DFT results

Task: estimate the r2SCAN+rVV10 result for Ni(001) on Y2SiO5(001) (X2 oxyorthosilicate structure).
Answer: film–substrate separation 2.05 angstrom

Q: What does r2SCAN with HSE06 band edges give for a film of Hf3Ti on a-HfSiO4 (remark: a learned potential made the glass; doubtful)?
A: The hole Schottky barrier is 4.852 eV.

Q: What does r2SCAN with HSE06 band edges give for the YSe/ZnSe(001) contact (remark: this method failed its lab check)?
A: The electron Schottky barrier is 0.60 eV and the hole Schottky barrier is 1.69 eV.

Q: What does r2SCAN with HSE06 band edges give for a film of Hf3Sb on a-HfO2 (remark: a learned potential made the glass; doubtful)?
A: The hole Schottky barrier is 4.458 eV.

Q: What does r2SCAN+rVV10 give for Ru(0001) on Mo-ended Mo3Si(001) (A15 structure)?
A: The film–substrate separation is 1.70 angstrom.

Task: estimate the r2SCAN+rVV10 result for AgMg(110) on a W-terminated WC(0001) (tungsten carbide type) substrate.
Answer: work of separation 3.06 J/m^2, work of adhesion W_ad (at most 2γ_metal) 2.18 J/m^2, contact angle 0 ° and film–substrate separation 2.42 angstrom

Q: What does r2SCAN give for a film of Pb on a-Al2O3 (remark: a learned potential made the glass)?
A: The work function of the metal surface exposed by separating the interface is 3.836 eV and the work of separation W_sep without relaxation is 0.256 J/m^2.

Task: estimate the r2SCAN+rVV10 result for P-3m1 Zr5Te6(10-11) on Pa-3 PtAs2(100) (remark: this method failed a lab check: work of separation).
Answer: work of separation 1.11 J/m^2

Q: What does r2SCAN+rVV10 give for Pm-3m NdHg(100) on Pbam Bi2Al4O9(010) (remark: this method failed a lab check: work of separation)?
A: The work of separation is 3.30 J/m^2.

Task: estimate the r2SCAN+rVV10 result for cubic YNi2(111) on top of tetragonal GeO2(101) (remark: this method failed a lab check: work of separation).
Answer: work of separation 4.55 J/m^2

Task: estimate the r2SCAN+rVV10 result for Fm-3m SrF2(110) on P4mm PbTiO3(100).
Answer: work of separation 1.38 J/m^2, minimum distance across the interface d_min 1.98 angstrom and dipole potential step across the interface -0.76 eV

Task: estimate the r2SCAN with hybrid band edges result for an a-Si0.7Ta0.3O2.15/AlGaAs2 stack (remark: a learned potential made the glass; this method failed its lab check).
Answer: conduction band offset (CBO, the insulator minus the semiconductor) 0.99 eV and valence band offset (VBO, barrier for holes from the semiconductor into the insulator) 5.31 eV